compound	space group	method	result
MnAg₇ intermetallic	No. 225	r2SCAN	minimum Ag–Ag interatomic distance 2.90 Å; Mn–Ag nearest-neighbor distance 2.90 Å
magnesium niobium nitride (Mg₂NbN₃)	No. 36	r2SCAN	ΔH_f -1.2 eV atom⁻¹
calcium magnesium zinc hydride (CaMgZn₂H₈)	No. 147	HSE06	calculated electronic band gap 4.5 eV
C₁₅H₁₄N₂O₄	No. 15	r2SCAN+rVV10	hole eff. mass (c direction) 3.3 m_e; b-axis hole mass m_h,b 31 m_e
Sr3P4O13	P-1	r2SCAN	stiffness coefficient c44 39.3 GPa; stiffness coefficient c55 38.6 GPa; stiffness coefficient c66 29.3 GPa; stiffness coefficient c14 4.5 GPa; stiffness coefficient c15 -1.6 GPa; stiffness coefficient c16 -0.7 GPa
CoMo2S4	C2/c	r2SCAN	total magnetic moment per atom 0.0 Bohr magnetons per atom
VPd₉Cu₂ intermetallic	No. 123	r2SCAN	ΔH_f -0.1 eV atom⁻¹
Hf₂SbAs	No. 194	r2SCAN	real permittivity ε′ at 633 nm 4.6; Im(ε) at 633 nm 16